DFT results

Task: estimate the r2SCAN+rVV10 result for RbNaReBr6 [P-31c].
Answer: ab-plane effective electron mass 7.8 m_0 and effective mass of electrons along the crystallographic c axis 19 m_0

Task: estimate the r2SCAN+U shifted to the HSE06 gap result for CaCdMnF6 [P42nm].
Answer: threshold energy for direct absorption of 1 per micrometer 5.10 eV, calculated energy difference ΔE (absorption onset minus band gap) 1.05 eV, threshold energy for direct absorption of 10 per micrometer 7.76 eV, α_dir(589 nm) 0.00 per μm and ideal solar cell efficiency for a 0.5 μm thick absorber with direct absorption only 0.0 %